First-principles data

lead zinc fluoride Pb2ZnF6 in Cmce, no. 64, element: F, temperature: 800, vacancies: 2 by PET-MAD corrected by r²SCAN, by classical dynamics (remark: the mean slope of a curved Arrhenius plot) -> activation energy of F's diffusion with 2% of its sites empty, in dynamics under a potential corrected by DFT 0.41 eV
S in Al39Ga4In5N48 by HSE (32% exact exchange) -> energy over the unstrained binaries 61 meV per cation
intermetallic Ta2Os(110) surface in I4/mmm, no. 139 by r²SCAN -> surface energy 2.8 J/m²
NaBaH3 in Imma by r²SCAN -> energy of formation -0.5 eV per atom
hydrogen in rhodium with 2 ppm added palladium under an applied +0.2 GPa at 150 °C by PBE (remark: positive pressure is hydrostatic tension) -> migration barrier 0.479 eV, trap's binding energy 0.0287 eV
Ti4Sn3C2 in P-6m2 by r²SCAN -> net moment 0.0 μB per atom
IrBe2B2 in I4/mmm by PBE -> net moment 0.0 μB per atom
GdZnPO in R-3m, no. 166 by r²SCAN+rVV10 -> largest atomic moment 6.85 μB, magnetisation 0.00 T, lead of parallel spins over the best other order -5 meV per magnetic atom
rubidium hafnium oxide Rb4HfO4 in P-1, no. 2 by r²SCAN -> energy of formation -2.2 eV per atom
barium nickel oxide BaNiO2 in Cmcm, no. 63, H_{i} center by r²SCAN, against HSE06's band edges -> defect's deepest level, from the nearer band edge 1.32 eV, defect's donor level, below the conduction-band bottom 1.36 eV, interstitial hydrogen's acceptor level above the valence-band top 1.36 eV
zinc aluminate spinel in Fd-3m, no. 227 by r²SCAN -> net moment 0.0 μB per atom
intermetallic LiIr2Al in Fm-3m, no. 225 by r²SCAN -> calculated band gap 0.0 eV
TiAl3-type Pd3Tl by r²SCAN -> density 13.16 g/cm³, energy above competing phases 6 meV/atom, cohesive energy 3.84 eV/atom, states at Fermi level 0.33 per eV per atom
Cs3WO4F in I4/mcm, no. 140 by DD-r²SCANH with spin-orbit coupling -> calculated band gap 8.8 eV
Zr5Ir3B in P63/mcm, no spin by r²SCAN -> volume 18 Å³ per atom
intermetallic LiIr3 in P-6m2, no. 187 by PBE -> calculated band gap 0.0 eV